an O vacancy with added H and OH near the interface of SiO2 on the polar faces of 4H-SiC, 0.9 Å into the amorphous SiO2 from interface 1, the Si face, (0001), of 4H-SiC against SiO2 / r2SCAN (remark: one site in one model; a lower structure may be missing; not checked against measurements) / passivation reaction energy (negative if exothermic) exchanging atoms with H2 molecules and O2 molecules (Fermi level at mid-gap of 4H-SiC): -4.25 eV / passivation reaction energy (negative if exothermic) from H2O (Fermi level at mid-gap of 4H-SiC): -1.76 eV